Simulation summary

At the HSE06 (relaxed in HSE06) level, a substitutional fluorine impurity (F_O) in amorphous In-Ga-Zn-O of composition In:Ga:Zn = 2:1:1 (at an O site originally bonded to Ga at 1.86 Å, Ga at 1.88 Å, Zn at 2.10 Å, In at 2.14 Å, Fermi level at the conduction band minimum, against ½F2 and ½O2) (remark: a learned potential made the glass; not checked against measurements; one site in one model) shows a formation energy at charge +1 of -0.04 eV.

At the r2SCAN+rVV10//rev-vdW-DF2 level, SiH3SiHSiH3 adsorbed on Si-terminated C49-TiSi2(021) (axes a < c < b) (remark: the same calculation in rev-vdW-DF2 missed its lab check) shows a ΔE_form (ref. SiH₄(g) and H₂(g)) of -1.24 eV.

According to optB88-vdW//rev-vdW-DF2, CH₃CNC(CH₃)NC(CH₂)CH₂ adsorbed on δ-Ni₂Si(100) (b < a < c setting) with Ni termination (remark: the same calculation in rev-vdW-DF2 missed its lab check) has a reaction energy to form it from the gases CH₄, NH₃ and H₂ of 7.06 eV.

At the r2SCAN+rVV10//rev-vdW-DF2 level, cyclo-CH(O)CHCHCHCHCHCHCH adsorbed on Cu(111) (remark: the same calculation in rev-vdW-DF2 missed its lab check) shows a reaction energy to form it from the gases H₂O, CH₄ and H₂ of 10.66 eV.